With r2SCAN+rVV10, we obtain for the reaction C5H13O3Si* + H* → C5H14O3Si at a full inhibitor layer of trimethoxy(propyl)silane (bound by Si(nPr)(OMe)3 + H* → SiC5H13O2* + CH4O; 2.5 per nm²) on amorphous HfO2 with 6.7 OH per nm² (1.19 nm² cell) (remark: one patch of a glass that a learned potential made) a partial charge of the reacting H atom at the transition state from Bader analysis of 0.61 e.